Relaxed structures from a DFT study of BCl3 adsorbed on hydroxylated monoclinic ZrO2(-111), with 2.3 terminal OH, 2.3 bridging OH and 2.3 H2O per nm²

They can include metastable forms and reference structures, such as a clean host or a free molecule. Learned potentials proposed many of the starting structures, and made any amorphous part.

A slab (BCl3H24O84Zr36), relaxed in r2SCAN+rVV10 with the first 54 atoms held:
148
Lattice="11.9703 0 0 -4.9808 11.1149 0 0 0 32" pbc="T T F"
H 5.86 0.413 5.001
H 0.212 4.119 5
H 6.529 7.819 5
H 2.756 1.686 5.136
H 9.077 5.382 5.142
H 3.428 9.094 5.138
O 3.111 2.58 5.241
H 2.304 3.185 5.204
O -2.541 6.278 5.242
H 8.622 6.88 5.203
O 3.781 9.988 5.242
H 2.974 10.592 5.203
O 6.649 0.411 5.551
O 0.999 4.117 5.552
O 7.317 7.815 5.551
H 7.423 2.475 5.791
H 1.771 6.178 5.792
H -3.879 9.885 5.791
O 7.936 3.178 6.227
O 2.284 6.881 6.227
O -3.366 10.587 6.227
O 10.723 0.509 6.805
O 5.073 4.215 6.805
O -0.578 7.92 6.805
O 4.259 0.51 6.94
O -1.391 4.214 6.941
O 4.928 7.92 6.941
Zr 9.599 2.321 7.351
Zr 3.822 2.596 7.441
Zr 3.949 6.026 7.35
Zr -1.828 6.301 7.441
Zr -1.702 9.731 7.35
Zr 4.492 10.006 7.441
O 8.315 0.715 7.514
O 2.665 4.42 7.515
O -2.986 8.125 7.513
Zr 6.312 0.16 7.612
O 1.773 2 7.566
Zr 0.662 3.865 7.612
O 8.094 5.705 7.568
Zr 6.982 7.569 7.612
O 2.442 9.41 7.565
Zr 0.514 0.441 7.912
Zr 6.833 4.146 7.912
Zr 1.183 7.851 7.912
O 5.869 2.146 8.228
O 0.219 5.851 8.228
O 6.539 9.556 8.228
O -0.573 2.288 8.497
O 5.747 5.994 8.497
O 0.096 9.698 8.497
O 8.567 3.174 8.825
O 2.917 6.88 8.825
O -2.733 10.584 8.825
O 3.779 2.894 9.495
O -1.876 6.613 9.49
O 4.445 10.309 9.494
O 6.681 0.22 9.893
O 1.024 3.899 9.879
O 7.344 7.616 9.874
O 0.219 0.333 10.047
O 6.541 4.03 10.053
O 0.887 7.749 10.051
Zr 5.512 2.043 10.401
Zr -0.136 5.755 10.403
Zr 6.189 9.452 10.401
O 4.244 0.456 10.631
O -1.405 4.163 10.638
O 4.913 7.867 10.632
Zr -0.258 2.341 10.655
Zr 6.06 6.056 10.652
Zr 0.412 9.769 10.684
O 9.727 1.739 10.84
Zr 8.596 3.566 10.837
O 4.091 5.429 10.85
Zr 2.936 7.261 10.841
O -1.554 9.15 10.863
Zr -2.708 10.967 10.853
Zr 8.48 0.14 11.085
Zr 2.815 3.849 11.073
Zr -2.826 7.566 11.075
O 1.784 1.855 11.442
O 8.107 5.575 11.421
O 2.455 9.272 11.431
O 1.657 5.702 11.597
O -3.985 9.411 11.611
O 7.31 2.004 11.673
O 4.56 2.945 12.003
O -1.099 6.693 11.985
O 5.236 10.397 11.992
O -0.263 2.694 12.679
O 6.078 6.448 12.67
O 0.447 10.188 12.717
O 8.915 3.638 12.981
O 3.265 7.317 12.984
O -2.366 11.028 13.026
O 8.123 0.05 13.237
O 2.454 3.76 13.208
O -3.186 7.45 13.237
Zr 7.817 5.484 13.549
Zr 1.501 1.758 13.582
Zr 2.181 9.149 13.567
Zr 7.675 2.052 13.81
O 6.531 3.921 13.848
Zr 2.009 5.727 13.845
O 0.243 0.196 13.913
O -0.011 5.164 13.937
O 0.908 7.57 13.885
Zr -3.619 9.444 13.868
Zr 4.514 3.35 14.031
Zr -1.135 7.013 14.047
O 6.348 8.885 13.98
Zr 5.18 10.71 14.051
O 5.764 1.492 14.198
Zr -1.274 3.579 14.154
Zr 5.051 7.293 14.166
Zr -0.601 11.002 14.256
O 9.672 1.679 14.546
O 4.066 5.394 14.505
O -1.564 9.069 14.516
O 3.274 1.738 14.641
O 9.541 5.372 14.727
O 3.938 9.082 14.669
O 6.747 6.433 15.246
O 1.132 10.008 15.211
O 0.398 2.738 15.258
H 0.913 3.464 15.665
H 7.258 7.137 15.682
O 1.671 5.316 15.881
O -3.922 9.216 15.928
O 7.906 3.342 16.084
H 8.36 4.206 16.07
H 0.322 6.211 16.243
O -0.476 6.822 16.228
O 5.904 10.677 16.23
O 5.009 3.28 16.302
H 6.739 10.109 16.262
H 11.179 0.46 16.433
H 5.955 3.482 16.416
H 2.446 5.335 16.45
H -3.135 9.262 16.48
B 1.284 10.303 16.534
H 4.899 2.364 16.615
H -0.135 7.641 16.627
H 8.352 2.785 16.735
Cl 7.608 0.454 16.869
Cl 4.482 0.091 16.993
Cl 1.463 8.887 17.696

A slab (BCl3H24O84Zr36), relaxed in r2SCAN+rVV10 with the first 54 atoms held:
148
Lattice="11.9703 0 0 -4.9808 11.1149 0 0 0 32" pbc="T T F"
H 5.86 0.413 5.001
H 0.212 4.119 5
H 6.529 7.819 5
H 2.756 1.686 5.136
H 9.077 5.382 5.142
H 3.428 9.094 5.138
O 3.111 2.58 5.241
H 2.304 3.185 5.204
O -2.541 6.278 5.242
H 8.622 6.88 5.203
O 3.781 9.988 5.242
H 2.974 10.592 5.203
O 6.649 0.411 5.551
O 0.999 4.117 5.552
O 7.317 7.815 5.551
H 7.423 2.475 5.791
H 1.771 6.178 5.792
H -3.879 9.885 5.791
O 7.936 3.178 6.227
O 2.284 6.881 6.227
O -3.366 10.587 6.227
O 10.723 0.509 6.805
O 5.073 4.215 6.805
O -0.578 7.92 6.805
O 4.259 0.51 6.94
O -1.391 4.214 6.941
O 4.928 7.92 6.941
Zr 9.599 2.321 7.351
Zr 3.822 2.596 7.441
Zr 3.949 6.026 7.35
Zr -1.828 6.301 7.441
Zr -1.702 9.731 7.35
Zr 4.492 10.006 7.441
O 8.315 0.715 7.514
O 2.665 4.42 7.515
O -2.986 8.125 7.513
Zr 6.312 0.16 7.612
O 1.773 2 7.566
Zr 0.662 3.865 7.612
O 8.094 5.705 7.568
Zr 6.982 7.569 7.612
O 2.442 9.41 7.565
Zr 0.514 0.441 7.912
Zr 6.833 4.146 7.912
Zr 1.183 7.851 7.912
O 5.869 2.146 8.228
O 0.219 5.851 8.228
O 6.539 9.556 8.228
O -0.573 2.288 8.497
O 5.747 5.994 8.497
O 0.096 9.698 8.497
O 8.567 3.174 8.825
O 2.917 6.88 8.825
O -2.733 10.584 8.825
O 3.79 2.915 9.493
O -1.874 6.627 9.486
O 4.446 10.321 9.492
O 6.681 0.215 9.886
O 1.034 3.902 9.878
O 7.345 7.612 9.872
O 0.221 0.339 10.05
O 0.89 7.761 10.049
O 6.54 4.036 10.052
Zr 5.522 2.042 10.402
Zr -0.134 5.758 10.394
Zr 6.189 9.452 10.396
O 4.238 0.453 10.592
O -1.405 4.167 10.601
O 4.91 7.865 10.611
Zr -0.257 2.351 10.664
Zr 6.066 6.054 10.665
Zr 0.406 9.779 10.681
Zr 8.592 3.578 10.829
Zr 2.937 7.276 10.84
Zr -2.711 10.972 10.848
O 9.74 1.741 10.864
O 4.104 5.429 10.893
O -1.549 9.157 10.898
Zr 8.48 0.148 11.079
Zr 2.82 3.848 11.066
Zr -2.837 7.564 11.078
O 1.794 1.861 11.444
O 8.113 5.579 11.435
O 2.44 9.29 11.443
O 7.321 1.999 11.644
O 1.663 5.718 11.588
O -3.991 9.413 11.601
O 4.539 2.873 12.016
O -1.1 6.691 11.967
O 5.221 10.364 11.993
O -0.224 2.763 12.678
O 6.115 6.52 12.673
O 0.471 10.304 12.732
O 8.987 3.65 12.953
O 3.283 7.346 12.977
O -2.371 11.024 13.024
O 2.481 3.798 13.21
O -3.192 7.469 13.238
O 8.143 0.085 13.257
Zr 1.518 1.783 13.576
O 6.503 3.911 13.56
Zr 7.824 5.456 13.586
Zr 2.198 9.189 13.58
O 0.243 0.224 13.836
Zr 7.829 2.109 13.807
Zr 2.013 5.769 13.831
O 0.918 7.611 13.844
O 0.031 5.192 13.923
Zr -3.629 9.456 13.863
Zr 4.52 3.43 14.014
Zr -1.129 7.02 14.012
O 6.371 8.905 14.049
Zr 5.206 10.733 14.046
Zr 5.059 7.333 14.148
Zr -1.241 3.63 14.178
Zr -0.662 10.921 14.27
O 5.844 1.527 14.502
O 9.774 1.679 14.497
O 4.067 5.436 14.517
O -1.559 9.076 14.497
O 3.34 1.75 14.58
O -2.364 5.429 14.637
O 3.946 9.104 14.672
O 1.136 9.999 15.227
O 0.442 2.762 15.255
O 6.678 6.36 15.266
H 5.937 1.522 15.472
O 7.852 3.218 15.618
H 0.959 3.478 15.676
H 7.214 6.941 15.823
O 1.671 5.367 15.874
O -3.837 9.476 15.932
H 6.401 3.535 16.048
O 5.393 3.696 16.123
H 0.305 6.226 16.215
O -0.501 6.826 16.192
O 5.915 10.755 16.216
H 8.36 2.844 16.345
H 5.331 4.652 16.251
H 6.799 10.257 16.259
H 11.098 0.555 16.448
H 2.413 5.441 16.481
H -3.052 9.537 16.487
H -0.182 7.634 16.63
B 1.228 10.226 16.576
Cl 7.462 0.408 17.049
Cl -0.608 11.053 16.976
Cl 1.419 8.762 17.677

A slab (BCl3H24O84Zr36), relaxed in r2SCAN+rVV10 with the first 54 atoms held:
148
Lattice="11.9703 0 0 -4.9808 11.1149 0 0 0 32" pbc="T T F"
H 5.86 0.413 5.001
H 0.212 4.119 5
H 6.529 7.819 5
H 2.756 1.686 5.136
H 9.077 5.382 5.142
H 3.428 9.094 5.138
O 3.111 2.58 5.241
H 2.304 3.185 5.204
O -2.541 6.278 5.242
H 8.622 6.88 5.203
O 3.781 9.988 5.242
H 2.974 10.592 5.203
O 6.649 0.411 5.551
O 0.999 4.117 5.552
O 7.317 7.815 5.551
H 7.423 2.475 5.791
H 1.771 6.178 5.792
H -3.879 9.885 5.791
O 7.936 3.178 6.227
O 2.284 6.881 6.227
O -3.366 10.587 6.227
O 10.723 0.509 6.805
O 5.073 4.215 6.805
O -0.578 7.92 6.805
O 4.259 0.51 6.94
O -1.391 4.214 6.941
O 4.928 7.92 6.941
Zr 9.599 2.321 7.351
Zr 3.822 2.596 7.441
Zr 3.949 6.026 7.35
Zr -1.828 6.301 7.441
Zr -1.702 9.731 7.35
Zr 4.492 10.006 7.441
O 8.315 0.715 7.514
O 2.665 4.42 7.515
O -2.986 8.125 7.513
Zr 6.312 0.16 7.612
O 1.773 2 7.566
Zr 0.662 3.865 7.612
O 8.094 5.705 7.568
Zr 6.982 7.569 7.612
O 2.442 9.41 7.565
Zr 0.514 0.441 7.912
Zr 6.833 4.146 7.912
Zr 1.183 7.851 7.912
O 5.869 2.146 8.228
O 0.219 5.851 8.228
O 6.539 9.556 8.228
O -0.573 2.288 8.497
O 5.747 5.994 8.497
O 0.096 9.698 8.497
O 8.567 3.174 8.825
O 2.917 6.88 8.825
O -2.733 10.584 8.825
O 3.778 2.897 9.493
O -1.877 6.616 9.491
O 4.446 10.308 9.493
O 6.679 0.214 9.888
O 1.026 3.901 9.88
O 7.345 7.615 9.875
O 0.219 0.331 10.049
O 6.541 4.035 10.051
O 0.887 7.752 10.051
Zr 5.512 2.042 10.394
Zr -0.137 5.758 10.403
Zr 6.194 9.45 10.401
O 4.246 0.455 10.633
O -1.405 4.164 10.631
O 4.911 7.867 10.627
Zr -0.257 2.339 10.652
Zr 6.06 6.057 10.654
Zr 0.411 9.771 10.692
O 9.728 1.736 10.843
Zr 8.597 3.571 10.831
Zr 2.934 7.268 10.841
O 4.092 5.432 10.86
O -1.552 9.151 10.871
Zr -2.707 10.964 10.858
Zr 8.481 0.135 11.075
Zr 2.816 3.851 11.071
Zr -2.829 7.565 11.083
O 1.791 1.853 11.44
O 8.108 5.577 11.428
O 2.447 9.275 11.437
O 7.305 2.001 11.648
O 1.659 5.707 11.6
O -3.983 9.409 11.614
O 4.563 2.941 11.999
O -1.099 6.698 11.984
O 5.231 10.38 11.993
O -0.258 2.696 12.669
O 6.09 6.475 12.67
O 0.452 10.202 12.74
O 8.917 3.628 12.965
O 3.258 7.331 12.983
O -2.354 11.027 13.039
O 8.122 0.055 13.23
O 2.464 3.762 13.207
O -3.188 7.456 13.255
Zr 1.503 1.758 13.578
Zr 7.82 5.473 13.56
Zr 2.176 9.159 13.585
Zr 7.671 2.053 13.773
O 6.535 3.922 13.814
Zr 2.005 5.733 13.845
O 0.236 0.203 13.867
O -0.006 5.161 13.908
O 0.911 7.574 13.922
Zr -3.606 9.452 13.884
Zr 4.506 3.336 14.024
Zr -1.139 7.008 14.048
O 6.364 8.892 14.03
Zr 5.187 10.722 14.048
Zr -1.27 3.584 14.141
Zr 5.046 7.314 14.147
O 5.761 1.515 14.241
Zr -0.592 11.004 14.294
O 9.651 1.691 14.549
O 4.057 5.419 14.507
O -1.546 9.064 14.528
O 3.277 1.737 14.645
O 9.545 5.354 14.692
O 3.945 9.098 14.666
O 0.39 2.73 15.248
O 6.68 6.377 15.279
O 1.182 10.032 15.252
H 0.909 3.453 15.66
H 7.201 7.031 15.768
O 1.642 5.262 15.868
O -3.874 9.387 15.948
O 7.587 2.764 16.114
H 5.24 4.625 16.208
H 0.255 6.104 16.216
O -0.554 6.701 16.212
O 5.919 10.77 16.216
O 5.029 3.679 16.258
H 6.777 10.232 16.262
H 11.16 0.569 16.389
H 5.886 3.243 16.434
H 8.251 3.382 16.444
H 2.387 5.295 16.476
H -3.086 9.439 16.499
H 7.706 1.91 16.612
B 1.214 10.186 16.613
H -0.226 7.502 16.665
Cl 4.53 0.056 17.02
Cl 7.676 0.072 17.267
Cl 1.237 8.646 17.657

A slab (BCl3H24O84Zr36), relaxed in r2SCAN+rVV10 with the first 54 atoms held:
148
Lattice="11.9703 0 0 -4.9808 11.1149 0 0 0 32" pbc="T T F"
H 5.86 0.413 5.001
H 0.212 4.119 5
H 6.529 7.819 5
H 2.756 1.686 5.136
H 9.077 5.382 5.142
H 3.428 9.094 5.138
O 3.111 2.58 5.241
H 2.304 3.185 5.204
O -2.541 6.278 5.242
H 8.622 6.88 5.203
O 3.781 9.988 5.242
H 2.974 10.592 5.203
O 6.649 0.411 5.551
O 0.999 4.117 5.552
O 7.317 7.815 5.551
H 7.423 2.475 5.791
H 1.771 6.178 5.792
H -3.879 9.885 5.791
O 7.936 3.178 6.227
O 2.284 6.881 6.227
O -3.366 10.587 6.227
O 10.723 0.509 6.805
O 5.073 4.215 6.805
O -0.578 7.92 6.805
O 4.259 0.51 6.94
O -1.391 4.214 6.941
O 4.928 7.92 6.941
Zr 9.599 2.321 7.351
Zr 3.822 2.596 7.441
Zr 3.949 6.026 7.35
Zr -1.828 6.301 7.441
Zr -1.702 9.731 7.35
Zr 4.492 10.006 7.441
O 8.315 0.715 7.514
O 2.665 4.42 7.515
O -2.986 8.125 7.513
Zr 6.312 0.16 7.612
O 1.773 2 7.566
Zr 0.662 3.865 7.612
O 8.094 5.705 7.568
Zr 6.982 7.569 7.612
O 2.442 9.41 7.565
Zr 0.514 0.441 7.912
Zr 6.833 4.146 7.912
Zr 1.183 7.851 7.912
O 5.869 2.146 8.228
O 0.219 5.851 8.228
O 6.539 9.556 8.228
O -0.573 2.288 8.497
O 5.747 5.994 8.497
O 0.096 9.698 8.497
O 8.567 3.174 8.825
O 2.917 6.88 8.825
O -2.733 10.584 8.825
O 3.773 2.888 9.493
O -1.878 6.592 9.497
O 4.436 10.302 9.489
O 6.674 0.199 9.879
O 1.023 3.923 9.884
O 7.342 7.596 9.881
O 0.213 0.334 10.047
O 6.54 4.037 10.048
O 0.893 7.737 10.05
Zr 5.521 2.041 10.403
Zr -0.14 5.749 10.398
Zr 6.184 9.454 10.397
O 4.252 0.456 10.663
Zr -0.264 2.354 10.674
O -1.406 4.164 10.651
Zr 6.062 6.043 10.666
O 4.919 7.864 10.661
Zr 0.413 9.751 10.658
O 4.072 5.443 10.83
Zr 2.946 7.271 10.843
O -1.565 9.137 10.83
Zr -2.714 10.965 10.835
O 9.74 1.736 10.854
Zr 8.59 3.555 10.858
Zr 8.468 0.145 11.079
Zr 2.826 3.848 11.072
Zr -2.832 7.553 11.077
O 1.776 1.867 11.416
O 2.46 9.267 11.448
O 8.1 5.555 11.461
O 7.315 2.002 11.616
O -3.987 9.399 11.59
O 1.65 5.706 11.653
O 4.574 3.013 11.982
O -1.067 6.703 11.999
O 5.223 10.401 11.971
O -0.25 2.749 12.715
O 6.032 6.355 12.701
O 0.425 10.074 12.684
O 8.925 3.609 13.038
O 3.238 7.317 12.998
O -2.387 11.032 12.968
O 8.114 0.036 13.237
O 2.475 3.741 13.226
O -3.2 7.442 13.221
Zr 1.51 1.732 13.553
Zr 7.813 5.452 13.611
Zr 2.167 9.159 13.606
O 0.233 0.15 13.821
Zr 1.985 5.726 13.805
Zr -3.64 9.433 13.83
O 5.659 1.462 13.896
Zr 7.673 2.02 13.876
O 6.317 8.866 13.93
Zr 4.526 3.294 14.038
O 6.56 3.88 13.996
Zr -1.154 7.025 14.04
Zr 5.183 10.706 14.022
O 0.038 5.18 14.061
O 0.923 7.58 14.06
Zr -0.604 10.992 14.138
Zr 5.044 7.284 14.176
Zr -1.256 3.566 14.254
O -1.586 9.104 14.452
O 9.708 1.667 14.565
O 3.998 5.399 14.587
O 3.258 1.675 14.679
O -2.383 5.414 14.688
O 3.927 9.093 14.693
O 0.408 2.506 15.207
O 6.739 6.477 15.244
O 1.061 10.163 15.262
H 7.245 7.186 15.68
H 1.572 10.882 15.684
O 7.287 1.664 15.917
O -3.952 9.152 15.886
H 0.889 2.745 16.011
O 1.929 5.246 16.081
H 2.909 5.245 16.123
O 5.14 3.137 16.238
O 5.925 10.719 16.2
H 11.258 0.499 16.317
H 5.968 2.57 16.303
O -0.896 7.327 16.317
H 6.723 10.109 16.256
H -3.165 9.088 16.435
H 8.058 1.665 16.494
H -0.173 7.941 16.507
H -0.749 6.52 16.85
H 4.478 2.816 16.864
Cl -0.506 4.503 17.232
B 1.388 4.85 17.357
Cl 2.175 3.21 17.872
Cl 1.63 6.143 18.629

A slab (BCl3H24O84Zr36), relaxed in r2SCAN+rVV10 with the first 54 atoms held:
148
Lattice="11.9703 0 0 -4.9808 11.1149 0 0 0 32" pbc="T T F"
H 5.86 0.413 5.001
H 0.212 4.119 5
H 6.529 7.819 5
H 2.756 1.686 5.136
H 9.077 5.382 5.142
H 3.428 9.094 5.138
O 3.111 2.58 5.241
H 2.304 3.185 5.204
O -2.541 6.278 5.242
H 8.622 6.88 5.203
O 3.781 9.988 5.242
H 2.974 10.592 5.203
O 6.649 0.411 5.551
O 0.999 4.117 5.552
O 7.317 7.815 5.551
H 7.423 2.475 5.791
H 1.771 6.178 5.792
H -3.879 9.885 5.791
O 7.936 3.178 6.227
O 2.284 6.881 6.227
O -3.366 10.587 6.227
O 10.723 0.509 6.805
O 5.073 4.215 6.805
O -0.578 7.92 6.805
O 4.259 0.51 6.94
O -1.391 4.214 6.941
O 4.928 7.92 6.941
Zr 9.599 2.321 7.351
Zr 3.822 2.596 7.441
Zr 3.949 6.026 7.35
Zr -1.828 6.301 7.441
Zr -1.702 9.731 7.35
Zr 4.492 10.006 7.441
O 8.315 0.715 7.514
O 2.665 4.42 7.515
O -2.986 8.125 7.513
Zr 6.312 0.16 7.612
O 1.773 2 7.566
Zr 0.662 3.865 7.612
O 8.094 5.705 7.568
Zr 6.982 7.569 7.612
O 2.442 9.41 7.565
Zr 0.514 0.441 7.912
Zr 6.833 4.146 7.912
Zr 1.183 7.851 7.912
O 5.869 2.146 8.228
O 0.219 5.851 8.228
O 6.539 9.556 8.228
O -0.573 2.288 8.497
O 5.747 5.994 8.497
O 0.096 9.698 8.497
O 8.567 3.174 8.825
O 2.917 6.88 8.825
O -2.733 10.584 8.825
O 3.768 2.897 9.495
O -1.869 6.607 9.501
O 4.447 10.311 9.482
O 6.671 0.205 9.877
O 1.031 3.924 9.884
O 7.348 7.602 9.883
O 0.222 0.34 10.047
O 6.535 4.039 10.044
O 0.889 7.737 10.059
Zr 5.514 2.043 10.398
Zr -0.132 5.748 10.399
Zr 6.19 9.455 10.395
O 4.245 0.457 10.644
O -1.406 4.162 10.617
O 4.917 7.865 10.641
Zr -0.255 2.353 10.659
Zr 6.057 6.048 10.659
Zr 0.407 9.765 10.69
Zr 8.589 3.561 10.841
O 4.072 5.443 10.833
Zr 2.942 7.266 10.836
Zr -2.706 10.969 10.849
O 9.75 1.74 10.859
O -1.558 9.133 10.862
Zr 8.474 0.156 11.057
Zr 2.821 3.853 11.088
Zr -2.834 7.55 11.083
O 1.783 1.866 11.437
O 8.098 5.56 11.436
O 2.468 9.276 11.42
O 7.308 2.004 11.602
O -3.979 9.409 11.591
O 1.651 5.712 11.667
O 4.562 3.007 11.985
O -1.09 6.636 12.022
O 5.228 10.39 11.96
O -0.212 2.813 12.687
O 6.047 6.385 12.692
O 0.436 10.135 12.71
O 8.917 3.609 12.985
O 3.27 7.329 12.99
O -2.36 11.058 13.015
O 8.14 0.057 13.204
O -3.221 7.43 13.226
O 2.459 3.76 13.252
Zr 2.192 9.186 13.543
Zr 1.515 1.75 13.576
Zr 7.825 5.45 13.575
O 0.229 0.195 13.784
Zr 7.665 2.029 13.842
Zr 2.036 5.772 13.847
Zr -3.614 9.439 13.825
O 5.647 1.467 13.949
O 6.569 3.885 13.944
O 6.343 8.873 13.941
Zr 4.511 3.295 14.035
Zr -1.125 7.022 14.038
O 0.901 7.626 13.954
Zr 5.195 10.721 14.008
Zr -1.268 3.575 14.181
Zr 5.06 7.305 14.168
O 0.116 5.186 14.254
O -1.547 9.044 14.337
Zr -0.61 10.991 14.273
O 9.719 1.705 14.525
O -2.375 5.366 14.645
O 4.03 5.365 14.564
O 3.25 1.712 14.71
O 3.955 9.108 14.665
O 1.282 10.234 15.202
O 0.346 2.569 15.293
O 6.718 6.419 15.27
H 1.734 11.021 15.587
H 7.25 7.077 15.747
O 7.324 1.638 15.89
H 0.866 3.088 15.915
O -3.92 9.351 15.866
O 2.097 6.402 16.052
H 11.252 0.604 16.249
O 5.224 3.274 16.244
H 6.768 10.225 16.21
O 5.938 10.812 16.166
H 5.983 2.624 16.291
H 5.635 4.14 16.371
H 1.177 9.211 16.376
H 8.102 1.61 16.456
H 1.612 7.16 16.501
H -3.154 9.411 16.451
H 2.833 6.127 16.607
Cl -1.389 7.231 16.795
Cl -1.085 10.427 17.014
O 1.005 8.546 17.105
B -0.286 8.652 17.584
Cl -0.517 8.558 19.368

A slab (H24O84Zr36), relaxed in r2SCAN+rVV10 with the first 54 atoms held:
144
Lattice="11.9703 0 0 -4.9808 11.1149 0 0 0 28" pbc="T T F"
H 5.86 0.413 5.001
H 0.212 4.119 5
H 6.529 7.819 5
H 2.756 1.686 5.136
H 9.077 5.382 5.142
H 3.428 9.094 5.138
O 3.111 2.58 5.241
H 2.304 3.185 5.204
O -2.541 6.278 5.242
H 8.622 6.88 5.203
O 3.781 9.988 5.242
H 2.974 10.592 5.203
O 6.649 0.411 5.551
O 0.999 4.117 5.552
O 7.317 7.815 5.551
H 7.423 2.475 5.791
H 1.771 6.178 5.792
H -3.879 9.885 5.791
O 7.936 3.178 6.227
O 2.284 6.881 6.227
O -3.366 10.587 6.227
O 10.723 0.509 6.805
O 5.073 4.215 6.805
O -0.578 7.92 6.805
O 4.259 0.51 6.94
O -1.391 4.214 6.941
O 4.928 7.92 6.941
Zr 3.949 6.026 7.35
Zr -1.702 9.731 7.35
Zr 9.599 2.321 7.351
Zr 3.822 2.596 7.441
Zr -1.828 6.301 7.441
Zr 4.492 10.006 7.441
O 8.315 0.715 7.514
O 2.665 4.42 7.515
O -2.986 8.125 7.513
Zr 6.312 0.16 7.612
O 1.773 2 7.566
Zr 0.662 3.865 7.612
O 8.094 5.705 7.568
Zr 6.982 7.569 7.612
O 2.442 9.41 7.565
Zr 0.514 0.441 7.912
Zr 6.833 4.146 7.912
Zr 1.183 7.851 7.912
O 5.869 2.146 8.228
O 0.219 5.851 8.228
O 6.539 9.556 8.228
O -0.573 2.288 8.497
O 5.747 5.994 8.497
O 0.096 9.698 8.497
O 8.567 3.174 8.825
O 2.917 6.88 8.825
O -2.733 10.584 8.825
O 3.783 2.915 9.499
O -1.874 6.612 9.485
O 4.447 10.312 9.493
O 6.686 0.227 9.876
O 1.026 3.897 9.88
O 7.343 7.616 9.874
O 0.222 0.338 10.049
O 6.539 4.032 10.051
O 0.884 7.743 10.05
Zr 5.51 2.042 10.393
Zr -0.128 5.75 10.396
Zr 6.191 9.453 10.398
O 4.239 0.462 10.582
O -1.402 4.159 10.634
O 4.913 7.872 10.641
Zr -0.262 2.339 10.663
Zr 6.056 6.055 10.655
Zr 0.425 9.762 10.652
Zr 8.599 3.572 10.832
O 9.723 1.74 10.854
O 4.091 5.433 10.87
Zr 2.931 7.284 10.869
O -1.544 9.149 10.885
Zr -2.7 10.978 10.854
Zr 8.47 0.126 11.082
Zr 2.814 3.854 11.08
Zr -2.828 7.564 11.066
O 1.786 1.868 11.448
O 8.103 5.573 11.426
O 2.449 9.285 11.435
O 1.658 5.694 11.599
O -3.985 9.415 11.605
O 7.301 2.014 11.661
O 4.566 2.94 12.024
O -1.118 6.654 11.977
O 5.242 10.412 11.985
O 0.472 10.292 12.64
O -0.259 2.692 12.701
O 6.079 6.437 12.675
O 8.923 3.647 12.986
O 3.27 7.319 13.008
O -2.378 11.052 13.008
O 8.139 0.073 13.243
O 2.46 3.752 13.243
O -3.192 7.457 13.222
Zr 1.534 1.748 13.595
Zr 7.828 5.506 13.569
O 0.877 7.576 13.747
Zr 2.098 9.23 13.685
Zr 7.672 2.07 13.776
Zr 2.026 5.751 13.842
Zr -3.62 9.463 13.84
O 0.243 0.21 13.944
O 6.555 3.943 13.945
O 6.333 8.9 13.941
Zr 4.53 3.352 14.038
O 0.016 5.171 14.01
Zr -1.138 7.021 14.019
Zr 5.178 10.698 14.035
O 5.774 1.536 14.238
Zr -1.261 3.596 14.16
Zr 5.045 7.304 14.155
Zr -0.509 10.954 14.225
O 4.085 5.38 14.511
O -1.606 9.082 14.488
O 9.625 1.713 14.635
O 3.279 1.708 14.74
O -2.403 5.393 14.724
O 3.945 9.111 14.697
O 6.756 6.477 15.248
O 0.973 9.985 15.164
O 0.385 2.712 15.295
H 7.258 7.212 15.649
H 0.896 3.411 15.733
O 1.746 5.655 15.918
O -3.967 9.159 15.905
H 0.03 8.137 16.128
O 7.699 2.774 16.171
H 7.831 3.73 16.25
O -0.34 7.237 16.173
O 5.917 10.743 16.242
H 11.29 0.511 16.299
H 0.459 6.632 16.251
H 6.706 10.117 16.27
H 8.545 2.352 16.394
O 4.846 3.176 16.397
H 2.556 5.649 16.437
H -3.176 9.122 16.45
H 4.245 2.419 16.477
H 5.737 2.816 16.533
